WC predicts that a bismuth-on-vanadium substitution in trigonal CV$_2$ in P$\bar{3}$m1, trigonal (Bi doping level: 16.7%) has a density of states within about 0.4 eV of the Fermi level of 0.605 states/eV per atom.